Calculated properties

With PET-MAD, on structures that it relaxed and DFT didn't, we obtain for the (101) facet of ThRhSb2 (P4/nmm, tetragonal) (remark: on (101), nearest to Sb and Th) a MLIP energy of adjacent coadsorbed N2 fragments (MLIP-relaxed structures) of 0.09 eV. Calculations on the (11-21) surface of LaIrIn (P-62m) with PET-MAD, on structures that it relaxed and DFT didn't (remark: on the LaIr side of (11−21), nearest to In and Ir) yield a MLIP energy of adjacent coadsorbed N2 fragments (MLIP-relaxed structures) of 0.17 eV.